Simulation summary

## Al(CH3)2Cl* dissociation to Al(CH3)2* and Cl* on the Al/Ni-terminated NiAl(110) surface at a preadsorbed CH2CHCH2 coverage of 3.2 nm⁻², 0.94 nm² surface supercell
RPBE//rev-vdW-DF2 results
remark: the saddle has no imaginary mode on a rigid slab
transition-state energy referenced to the vapour-phase reactant: 1.20 eV
E_TS(covered) − E_TS(clean), both relative to the gas phase: 1.15 eV

## the reaction H2O* → OH* + H* on Mo(321) precovered with 9.0 CO per nm², 1.11 nm² cell
rev-vdW-DF2 results
remark: this method missed its lab check on clean surfaces' barriers; the layer has a lower arrangement that the search missed; the layer rearranges into a higher form than its reference, and a lower one may exist; the search may have missed a lower arrangement of the layer; any barrier to entering the layer is left out
transition-state energy referenced to the vapour-phase reactant: -0.14 eV

## (CH3)2NNH2* dissociation into N(CH3)2* and NH2* on Rh(111) with 3.0 preadsorbed PF3 per nm², 1.01 nm² surface supercell
RPBE//rev-vdW-DF2 results
remark: the layer rearranges into a higher form than its reference, and a lower one may exist; any barrier to entering the layer is left out
transition-state energy referenced to the vapour-phase reactant: 0.40 eV

## CoH(PF3)4* dissociation to Co(PF3)4* and H* on the Co/Si-terminated CoSi(100) surface at a preadsorbed I coverage of 3.8 nm⁻², 1.56 nm² surface supercell
optB88-vdW//rev-vdW-DF2 results
remark: the same calculation in rev-vdW-DF2 missed its lab check on clean surfaces' barriers; the search may have missed a lower arrangement of the layer; any barrier to entering the layer is left out
transition-state energy referenced to the vapour-phase reactant: -0.24 eV

## the reaction Sc(MeCp)3* → Sc(cyclo[C(CH2)CHCHCHCH])(MeCp)2* + H* on Al/Sc-terminated Al3Sc(111) precovered with 10.3 Sc per nm², 2.03 nm² cell
rev-vdW-DF2 results
remark: this method missed its lab check on clean surfaces' barriers; the surface itself rearranges; only an estimate, as no saddle converged; a reactant or product has no intact minimum
transition-state energy referenced to the vapour-phase reactant: -3.67 eV

## AlH(CH3)2* dissociation to Al(CH3)2* and H* on the Al/Rh-terminated RhAl(110) surface at a preadsorbed CH3 coverage of 7.9 nm⁻², 1.01 nm² surface supercell
RPBE//rev-vdW-DF2 results
remark: the surface itself rearranges; the layer rearranges into a higher form than its reference, and a lower one may exist; any barrier to entering the layer is left out
transition-state energy referenced to the vapour-phase reactant: 1.26 eV

## CF2O* → CFO* + F* on Pt(111)
RPBE//rev-vdW-DF2 results
transition-state energy referenced to the vapour-phase reactant: 1.04 eV

## reaction Ti(N(CH3)2)3(Cp)* → Ti(cyclo[CCHCHCHCH])(N(CH3)2)3* + H* on Si-terminated C54-TiSi2(111) precovered with 13.2 H per nm², 1.82 nm² surface supercell
rev-vdW-DF2 results
remark: this method missed its lab check on clean surfaces' barriers; the layer has a lower arrangement that the search missed; the surface itself rearranges; counts from the reactant's rearranged layer; the top may be too high, as its layer is in a higher form than the reactant's; the search may have missed a lower arrangement of the layer; may include a further rebuilding of the surface
transition-state energy referenced to the vapour-phase reactant: 0.36 eV

## reaction H2* → 2 H* on Ni/Si-terminated NiSi(111) precovered with 1.9 (EtCp) per nm², 1.54 nm² surface supercell
rev-vdW-DF2 results
remark: this method missed its lab check on clean surfaces' barriers; any barrier to entering the layer is left out
transition-state energy referenced to the vapour-phase reactant: 0.19 eV

## the reaction SiH2I2* → SiH2I* + I* on Si-terminated IrSi(011) (axes b < a < c) precovered with 8.9 Cl per nm², 1.57 nm² cell
rev-vdW-DF2 results
remark: this method missed its lab check on clean surfaces' barriers; any barrier to entering the layer is left out; DFT didn't follow the whole path
transition-state energy referenced to the vapour-phase reactant: 0.22 eV

## reaction Ru(cymene)(tmm)* → Ru(CH2C(CH)CH2)(cymene)* + H* on Ru(0001) precovered with 1.9 tmm per nm², 1.59 nm² cell, cymene: p-cymene, tmm: trimethylenemethane
RPBE//rev-vdW-DF2 results
remark: the barrier may be too low, as DFT didn't follow the whole path; any barrier to entering the layer is left out
transition-state energy referenced to the vapour-phase reactant: 2.39 eV

## formation of 2 H* from surface-bound H2 on the (111) facet of Ir with NH already adsorbed at an areal density of 7.8 nm⁻², 1.03 nm² surface supercell
r2SCAN+rVV10//rev-vdW-DF2 results
remark: the same calculation in rev-vdW-DF2 missed its lab check on clean surfaces' barriers; the layer has a lower arrangement that the search missed; the barrier may be too high, as the path starts above the reactants' lowest state; counts from the reactant's rearranged layer; the top may be too high, as its layer is in a higher form than the reactant's; the saddle is mainly another motion than the bond's breaking
transition-state energy referenced to the vapour-phase reactant: 0.50 eV

## dissociation of adsorbed Si3H8 into adsorbed SiH3SiH2 and SiH3 on the Si-terminated (112) surface of tetragonal MoSi2 carrying 9.7 CO per nm², 1.24 nm² surface supercell
rev-vdW-DF2 results
remark: this method missed its lab check on clean surfaces' barriers; the layer has a lower arrangement that the search missed; the surface itself rearranges; counts from the reactant's rearranged layer; may include a further rebuilding of the surface; only an estimate, as no saddle converged
transition-state energy referenced to the vapour-phase reactant: 2.35 eV

## the reaction AlI3* → AlI2* + I* on Al-terminated γ-TiAl(110) precovered with 8.8 CH3 per nm², 1.37 nm² cell
RPBE//rev-vdW-DF2 results
remark: the layer has a lower arrangement that the search missed; the barrier may be too high, as the path starts above the reactants' lowest state; the saddle has no imaginary mode on a rigid slab; the surface itself rearranges; the search may have missed a lower arrangement of the layer; may include a further rebuilding of the surface; the layer is metastable
transition-state energy referenced to the vapour-phase reactant: 2.54 eV

## AlCl3* → AlCl2* + Cl* on F-precovered, Al-terminated Al3Ti(110) (15.0 F/nm²), 1.4 nm² surface supercell
rev-vdW-DF2 results
remark: this method missed its lab check on clean surfaces' barriers; the saddle has no imaginary mode on a rigid slab; the surface itself rearranges; counts from the reactant's rearranged layer; may include a further rebuilding of the surface; any barrier to entering the layer is left out
transition-state energy referenced to the vapour-phase reactant: -0.48 eV

## the reaction Si3H8* → SiH3SiHSiH3* + H* on Si-terminated Mo3Si(110) precovered with 8.9 Cl per nm², 1.35 nm² cell
RPBE//rev-vdW-DF2 results
remark: the saddle has no imaginary mode on a rigid slab; the layer rearranges into a higher form than its reference, and a lower one may exist; the barrier may be too low, as DFT didn't follow the whole path; the saddle is mainly another motion than the bond's breaking
transition-state energy referenced to the vapour-phase reactant: 3.92 eV

## reaction Ru(C6H6)(chd)* → Ru(cyclo[CH2CHCHCHCHCH])(C6H6)* + H* on Al-terminated RuAl(100) precovered with 6.2 CH3 per nm², 1.61 nm² cell, chd: 1,3-cyclohexadiene
RPBE//rev-vdW-DF2 results
remark: any barrier to entering the layer is left out
transition-state energy referenced to the vapour-phase reactant: 1.55 eV

## splitting of surface-bound SiHCl3 into adsorbed SiCl3 and one hydrogen adatom on the silicon-terminated (112) face of tetragonal WSi2 precovered with 14.5 fluorine atoms per square nanometer, 1.24 nm² surface supercell
rev-vdW-DF2 results
remark: this method missed its lab check on clean surfaces' barriers; the layer has a lower arrangement that the search missed; the surface itself rearranges; counts from the reactant's rearranged layer; may include a further rebuilding of the surface; the barrier may be too low, as DFT didn't follow the whole path
transition-state energy referenced to the vapour-phase reactant: 1.36 eV

## reaction Co(tmeda)Cl2* → CoCl2* + tmeda* on Si-terminated CoSi2(111) precovered with 16.1 Si per nm², 1.49 nm² cell, tmeda: tetramethylethylenediamine
rev-vdW-DF2 results
remark: this method missed its lab check on clean surfaces' barriers; only an estimate, as no saddle converged; a reactant or product has no intact minimum
transition-state energy referenced to the vapour-phase reactant: -1.39 eV

## the reaction NiCp(NO)* → Ni(NO)* + (Cp)* on Si-terminated NiSi2(111) precovered with 7.8 Cl per nm², 1.15 nm² cell
RPBE//rev-vdW-DF2 results
remark: the surface itself rearranges; the layer rearranges into a higher form than its reference, and a lower one may exist; any barrier to entering the layer is left out; only an estimate, as no saddle converged
transition-state energy referenced to the vapour-phase reactant: 3.14 eV

## reaction Pt(CH3)3(Cp)* → Pt(CH2)(CH3)2(Cp)* + H* on Si-terminated PtSi(011) (axes b < a < c) precovered with 5.7 I per nm², 1.58 nm² surface supercell
rev-vdW-DF2 results
remark: this method missed its lab check on clean surfaces' barriers
transition-state energy referenced to the vapour-phase reactant: 1.92 eV

## the reaction SiH3Cl* → SiH3* + Cl* on Ni-terminated δ-Ni2Si(100) (axes b < a < c) precovered with 13.4 Si per nm², 1.05 nm² cell
RPBE//rev-vdW-DF2 results
transition-state energy referenced to the vapour-phase reactant: 0.90 eV

## SiCl4* → SiCl3* + Cl* on I-precovered, Si-terminated TaSi2(10-12) (6.5 I/nm²), 1.53 nm² surface supercell
r2SCAN+rVV10//rev-vdW-DF2 results
remark: the same calculation in rev-vdW-DF2 missed its lab check on clean surfaces' barriers; the barrier may be too high, as the path starts above the reactants' lowest state; the surface itself rearranges; the layer rearranges into a higher form than its reference, and a lower one may exist; the search may have missed a lower arrangement of the layer; DFT didn't follow the whole path
transition-state energy referenced to the vapour-phase reactant: 2.80 eV
E_TS(covered) − E_TS(clean), both relative to the gas phase: 2.64 eV

## surface reaction Si3H8* → SiH3SiH2SiH2* + H* on silicon-terminated NbSi2(10-12) precovered with 7.8 CH3O/nm², 1.53 nm² surface supercell
RPBE//rev-vdW-DF2 results
remark: the barrier may be too high, as the path starts above the reactants' lowest state; the surface itself rearranges; the layer rearranges into a higher form than its reference, and a lower one may exist
transition-state energy referenced to the vapour-phase reactant: 2.99 eV

## RhCl(CO)2* ⟶ Rh(CO)2* + Cl* on a 7.6 nm⁻² I-precovered, Si-terminated RhSi(011) surface (MnP type, b < a < c), 1.58 nm² surface supercell
r2SCAN+rVV10//rev-vdW-DF2 results
remark: the same calculation in rev-vdW-DF2 missed its lab check on clean surfaces' barriers; any barrier to entering the layer is left out; the saddle is mainly another motion than the bond's breaking
transition-state energy referenced to the vapour-phase reactant: -0.18 eV